Calculated properties

At the DFT-r2SCAN level, the spinel Rh2FeS4 (111) surface (terminated by Rh over Fe, from the bulk band edges) shows an ionization potential (IP) of 3.94 eV. According to DFT-r2SCAN, the Y4GeN3 (10-10) surface in No. 194 (terminated by Y2GeN2 over Y4N2) has a workfunction of 3.54 eV. At the r²SCAN with HSE06 band edges level, the H_i defect in wurtz-kesterite SnZnLi2Se4 (growth conditions most conducive to defect formation) (remark: further charges may be stable) shows a formation energy (EF = Eg/2) of 1.56 eV. At the DFT-r2SCAN level, the (111) surface of Ti7MoN8 in Fm-3m (ending in half a plane of Ti over 4 N) shows a workfunction of 3.74 eV. At the r²SCAN with HSE06 band edges level, the Er_Sr defect in Sr2BaO3 in No. 71 (remark: 4f levels left out) shows a donor level (+/0) above Ev of 3.92 eV and a donor level (+/0) below Ec of 0.01 eV. According to r²SCAN+U, the TaCrSr2O6 (100) surface in No. 225 (terminated by Sr2O2 over CrTaO4, from the bulk band edges) has an ionization potential (IP) of 3.37 eV. At the r²SCAN+rVV10 with HSE06 band edges level, the O_P defect in AlSr2GeP in No. 11 shows a donor level (+/0) above Ev of 0.67 eV and a donor level (+/0) below Ec of 0.02 eV. According to DFT-r2SCAN, the Ni4HfP2 (211) surface in No. 136 (terminated by Ni over NiP) has a surface energy per unit area of 1.83 J m-2. At the DFT-r2SCAN level, the VSr2O4Cl (100) surface in No. 57 (terminated by Cl over Sr, from the bulk band edges) shows an ionization potential (IP) of 7.01 eV. According to r²SCAN with HSE06 band edges, the N_O defect in rhombohedral lanthanum oxyfluoride in No. 166 has a FWHM at 300 K of the luminescence from electron capture by a centre of charge 0 of 0.62 eV. At the r²SCAN+rVV10 level, Cu2TlTeCl8 in No. 2 shows an energy above the convex hull of 63 meV/atom, a cohesive energy per atom of 2.78 eV atom⁻¹, a crystal density of 4.13 g/cm3 and a ΔEf with SOC of -0.791 eV atom⁻¹. At the r²SCAN with HSE06 band edges level, the O_i defect in Al2La4O9 in No. 14 (growth conditions most conducive to defect formation) (remark: further charges may be stable) shows a formation energy (EF = Eg/2) of 0.90 eV.